First-principles data

BAlN2 (space group Pca2_1) (+3% (001) biaxial strain) was studied in r²SCAN, where its electron effective mass equals 0.68 m_e.